Crystal, Symmetry, Functional, Remark, Result
triclinic SeS₂, "P1, triclinic", r2SCAN and r2SCAN+rVV10, signs depend on the cell's orientation, 33 component of the linear electro-optic tensor r 0.60 pm/V; 31 component of the linear electro-optic tensor r -0.58 pm/V; 42 component of the linear electro-optic tensor r -0.48 pm/V; 13 component of the linear electro-optic tensor r 0.11 pm/V; 23 component of the linear electro-optic tensor r -0.05 pm/V; 51 component of the linear electro-optic tensor r -0.05 pm/V
MoO3, Pna21, r2SCAN, signs depend on the cell's orientation, 33 component of the linear electro-optic tensor r 32.1 pm/V; 13 component of the linear electro-optic tensor r 2.41 pm/V; 23 component of the linear electro-optic tensor r -2.27 pm/V; 42 component of the linear electro-optic tensor r -0.25 pm/V; 51 component of the linear electro-optic tensor r -0.17 pm/V
Zr2Pt2AlSb, I-42d, r2SCAN, signs depend on the cell's orientation, 41 component of the linear electro-optic tensor r -0.25 pm/V; 63 component of the linear electro-optic tensor r -0.18 pm/V
triclinic MgBi₄O₈, "P1, triclinic", r2SCAN, signs depend on the cell's orientation, 31 component of the linear electro-optic tensor r 1.21 pm/V; 13 component of the linear electro-optic tensor r 1.13 pm/V; 43 component of the linear electro-optic tensor r 1.00 pm/V; 51 component of the linear electro-optic tensor r -0.99 pm/V; 63 component of the linear electro-optic tensor r -0.93 pm/V; 32 component of the linear electro-optic tensor r 0.55 pm/V
monoclinic Sr₃B₆O₁₁F₂, "P2₁, monoclinic", r2SCAN, signs depend on the cell's orientation, 22 component of the linear electro-optic tensor r -1.29 pm/V; 61 component of the linear electro-optic tensor r 0.74 pm/V; 12 component of the linear electro-optic tensor r 0.63 pm/V; 41 component of the linear electro-optic tensor r 0.38 pm/V; 63 component of the linear electro-optic tensor r 0.36 pm/V; 52 component of the linear electro-optic tensor r 0.31 pm/V
BaAl4Se7, Pc, r2SCAN and r2SCAN+rVV10, signs depend on the cell's orientation, 31 component of the linear electro-optic tensor r -1.17 pm/V; 11 component of the linear electro-optic tensor r 1.10 pm/V; 21 component of the linear electro-optic tensor r -0.84 pm/V; 62 component of the linear electro-optic tensor r -0.83 pm/V
monoclinic Al₂Mg₂SrN₄, "Cm, monoclinic", r2SCAN, signs depend on the cell's orientation, 62 component of the linear electro-optic tensor r 2.00 pm/V; 21 component of the linear electro-optic tensor r 1.27 pm/V; 11 component of the linear electro-optic tensor r -1.16 pm/V; 31 component of the linear electro-optic tensor r -0.98 pm/V; 53 component of the linear electro-optic tensor r -0.75 pm/V; 51 component of the linear electro-optic tensor r 0.71 pm/V
hexagonal GaSrAsO, "P6₃mc, hexagonal", r2SCAN, signs depend on the cell's orientation, 33 component of the linear electro-optic tensor r 1.84 pm/V; 51 component of the linear electro-optic tensor r 1.12 pm/V; 13 component of the linear electro-optic tensor r 0.41 pm/V
CaAg2F8, I422, r2SCAN, signs depend on the cell's orientation, 41 component of the linear electro-optic tensor r -0.81 pm/V
hexagonal Al₃InTe₄, "P6₃mc, hexagonal", r2SCAN and r2SCAN+rVV10, signs depend on the cell's orientation, 33 component of the linear electro-optic tensor r -1.79 pm/V; 13 component of the linear electro-optic tensor r -0.12 pm/V; 51 component of the linear electro-optic tensor r 0.04 pm/V
hexagonal Dy₃WO₉B, "P6₃, hexagonal", r2SCAN, signs depend on the cell's orientation, 33 component of the linear electro-optic tensor r 1.69 pm/V; 13 component of the linear electro-optic tensor r 0.21 pm/V; 41 component of the linear electro-optic tensor r -0.13 pm/V; 51 component of the linear electro-optic tensor r -0.09 pm/V
triclinic Al₄Y₄O₁₁, "P1, triclinic", r2SCAN, signs depend on the cell's orientation, 33 component of the linear electro-optic tensor r 2.06 pm/V; 23 component of the linear electro-optic tensor r -1.48 pm/V; 11 component of the linear electro-optic tensor r 1.08 pm/V; 61 component of the linear electro-optic tensor r -0.93 pm/V; 13 component of the linear electro-optic tensor r -0.91 pm/V; 51 component of the linear electro-optic tensor r 0.71 pm/V
rhombohedral NbCu₃Te₃S, "R3m, rhombohedral", r2SCAN and r2SCAN+rVV10, signs depend on the cell's orientation, 22 component of the linear electro-optic tensor r -1.72 pm/V; 33 component of the linear electro-optic tensor r 0.42 pm/V; 51 component of the linear electro-optic tensor r -0.36 pm/V; 13 component of the linear electro-optic tensor r 0.04 pm/V
BaCaAuBi, F-43m, r2SCAN and r2SCAN+rVV10, signs depend on the cell's orientation, 41 component of the linear electro-optic tensor r 1.86 pm/V
hexagonal WSeS, "P6̄m2, hexagonal", r2SCAN and r2SCAN+rVV10, signs depend on the cell's orientation, 22 component of the linear electro-optic tensor r 0.24 pm/V
triclinic RhSi₃P₂, "P1, triclinic", r2SCAN, signs depend on the cell's orientation, 33 component of the linear electro-optic tensor r 2.20 pm/V; 53 component of the linear electro-optic tensor r 1.02 pm/V; 31 component of the linear electro-optic tensor r 0.85 pm/V; 12 component of the linear electro-optic tensor r 0.68 pm/V; 32 component of the linear electro-optic tensor r -0.66 pm/V; 43 component of the linear electro-optic tensor r -0.61 pm/V